Relaxed structures from a DFT study of the aqueous oxidation of the Si-H bond of SiH(NH2)2-H (a cluster model of hydrogen-rich nitride or polysilazane) by H2O2; 3 further explicit waters, multistep oxidation

They can include metastable forms and fragments. Learned potentials proposed many of the starting structures.

The reactants' complex (14 H, 2 N, 5 O and 1 Si atoms, singlet), relaxed in B3LYP-D4 in a continuum of water:
22
pbc="F F F"
N 0.328 -1.376 1.248
Si -1 -0.735 2.174
N -1.53 0.684 1.334
H -0.659 -0.286 3.548
O -1.269 -0.609 -1.632
O -0.284 -1.64 -1.411
O 0.717 2.203 0.563
O 0.393 1.467 -2.073
O 2.057 -0.726 -2.648
H 1.164 -0.788 1.2
H 0.62 -2.323 1.503
H -1.981 -1.847 2.257
H -1.899 0.531 0.392
H -2.154 1.312 1.844
H -0.705 0.199 -1.815
H -0.082 -1.556 -0.422
H 0.551 3.139 0.752
H -0.086 1.721 0.902
H 0.575 1.789 -1.157
H 1.15 0.884 -2.297
H 2.805 -0.877 -2.05
H 1.29 -1.165 -2.212

The products' complex (14 H, 2 N, 5 O and 1 Si atoms, singlet), relaxed in B3LYP-D4 in a continuum of water:
22
pbc="F F F"
N 1.709 1.372 0.305
Si -0.234 0.88 0.651
N -2.132 0.564 1.165
H -0.103 2.903 -0.427
O -0.756 2.337 0.006
O 0.858 -0.207 -2.705
O -0.125 -0.444 -0.247
O -1.999 -2.259 -0.581
O 1.874 -2.139 0.206
H 1.927 1.483 -0.691
H 2.019 2.225 0.781
H 0.11 0.874 2.095
H -2.501 1.294 1.781
H -2.232 -0.326 1.662
H -2.754 0.517 0.352
H 1.657 -0.753 -2.709
H -1.282 -1.563 -0.455
H 0.492 -0.301 -1.777
H 1.112 -1.504 0.067
H -1.591 -2.94 -1.133
H 2.307 0.611 0.643
H 1.646 -2.627 1.011

An intermediate (14 H, 2 N, 5 O and 1 Si atoms, singlet), relaxed in B3LYP-D4 in a continuum of water:
22
pbc="F F F"
N -1.499 -1.371 -1.568
Si -1.205 0.282 -0.426
N -1.13 1.96 0.706
H -2.171 -0.283 0.552
O 1.399 1.256 2.361
O 2.007 1.451 1.059
O 0.381 0.005 -0.294
O 1.025 -1.428 1.876
O 1.807 -1.358 -2.053
H -2.482 -1.493 -1.833
H -1.214 -2.225 -1.078
H -1.784 1.093 -1.529
H -0.619 1.796 1.583
H -2.062 2.308 0.948
H -0.643 2.726 0.228
H 1.359 0.945 0.442
H 1.358 0.268 2.43
H 1.271 -0.824 -1.394
H 0.769 -1.026 0.997
H 1.824 -1.946 1.698
H -0.957 -1.339 -2.438
H 2.567 -0.798 -2.267

An intermediate (14 H, 2 N, 5 O and 1 Si atoms, singlet), relaxed in B3LYP-D4 in a continuum of water:
22
pbc="F F F"
N 0.586 -2.341 1.036
Si -0.276 -0.655 0.206
N 0.639 -1.308 -1.491
H -1.459 -1.509 -0.169
O -1.153 -0.356 1.749
O -0.455 0.486 2.712
O -0.856 0.8 -0.667
O -1 2.737 1.21
O 0.905 2.084 -2.29
H 0.172 -3.219 0.705
H 1.597 -2.408 0.885
H 0.976 0.062 0.596
H 1.659 -1.198 -1.463
H 0.311 -0.762 -2.293
H 0.449 -2.292 -1.707
H -1.728 0.685 -1.073
H -0.601 1.389 2.333
H -0.956 2.109 0.439
H 0.759 3.031 -2.155
H -0.252 3.341 1.088
H 0.44 -2.314 2.049
H 0.243 1.639 -1.7

An intermediate (14 H, 2 N, 5 O and 1 Si atoms, singlet), relaxed in B3LYP-D4 in a continuum of water:
22
pbc="F F F"
N -0.295 -0.612 2.272
Si -0.223 1.036 1.011
N 1.34 0.43 0.457
H -1.488 0.472 0.48
O -0.194 -1.239 -2.042
O 1.221 -1.033 -1.846
O -0.308 2.354 -0.158
O -0.937 1.281 -2.544
O -0.835 -2.729 0.226
H -0.379 -1.476 1.711
H -1.131 -0.559 2.86
H -0.279 1.869 2.243
H 1.949 1.144 0.055
H 1.893 -0.132 1.105
H 0.503 -0.718 2.906
H 1.254 -0.537 -0.961
H -0.673 1.76 -1.71
H -0.524 -0.32 -2.271
H 0.39 3.025 -0.115
H -0.384 1.66 -3.244
H -0.238 -3.487 0.145
H -0.664 -2.19 -0.58

An intermediate (14 H, 2 N, 5 O and 1 Si atoms, singlet), relaxed in B3LYP-D4 in a continuum of water:
22
pbc="F F F"
N -0.212 -0.588 2.288
Si -0.23 0.903 1.03
N 1.36 0.517 0.446
H -1.447 0.34 0.416
O -0.159 -1.323 -1.965
O 1.293 -1.176 -1.826
O -0.28 2.308 -0.361
O -0.817 1.043 -2.484
O -0.655 -2.605 0.262
H -0.264 -1.466 1.732
H -1.039 -0.571 2.894
H -0.442 1.935 2.067
H 1.885 1.278 0.015
H 1.979 -0.016 1.056
H 0.606 -0.642 2.905
H 1.361 -0.597 -1.022
H -0.958 2.988 -0.21
H -0.557 0.032 -2.289
H -0.494 1.867 -1.284
H -0.293 1.314 -3.253
H -0.145 -3.425 0.199
H -0.49 -2.12 -0.616

An intermediate (14 H, 2 N, 5 O and 1 Si atoms, singlet), relaxed in B3LYP-D4 in a continuum of water:
22
pbc="F F F"
N -0.793 -1.46 0.317
Si 0.947 -0.763 -0.396
N 2.599 0.112 -1.123
H 1.442 -0.53 0.995
O 0.275 1.118 -0.099
O -0.734 1.692 -0.991
O 1.626 -2.343 -0.529
O -1.021 1.35 2.242
O -2.819 0.876 0.261
H -0.705 -1.782 1.286
H -1.565 -0.782 0.296
H 0.32 -0.644 -1.744
H 2.499 1.13 -1.183
H 2.824 -0.225 -2.064
H 3.418 -0.075 -0.536
H -2.059 1.251 -0.325
H -1.856 1.247 1.723
H 1.463 -2.777 -1.379
H -0.088 1.255 0.823
H -1.06 2.242 2.62
H -1.098 -2.269 -0.232
H -3.617 1.379 0.04
